First-principles data

tungsten(IV) sulfide (WS2), recoiling W atom, 2H stacking, CN = 6 (S), 150-atom cell, 0 K, cell parameters from r2SCAN+rVV10, launched in the [0.69 0.31 -1 -0.51] direction, 31° off the nearest bond, miss distance 1.2 Å from the S atom 2.1 Å in front, one MD trajectory, 17.2 eV PKA / r2SCAN molecular dynamics / PKA displacement magnitude Δr(t = 10.66 fs): 0.44 Å / PKA displacement magnitude Δr(t = 13.55 fs): 0.55 Å / PKA displacement magnitude Δr(t = 19.87 fs): 0.77 Å / PKA displacement magnitude Δr(t = 28.96 fs): 1.03 Å / PKA displacement magnitude Δr(t = 43.37 fs): 1.38 Å / PKA displacement magnitude Δr(t = 62.43 fs): 1.80 Å
HfO2, recoiling O atom, monoclinic baddeleyite structure, axes a < b < c, β = 99°, bonded to 3 Hf, 192-atom cell at 0 K, kicked along [0.56 1 0.7], 55° from pointing at a bonded neighbour, on a line that passes 0.8 Å from the O atom 2.7 Å ahead, one trajectory after a recoil of 35.7 eV / r2SCAN molecular dynamics / PKA displacement magnitude Δr(t = 313.09 fs): 6.93 Å / PKA displacement magnitude Δr(t = 470.59 fs): 6.57 Å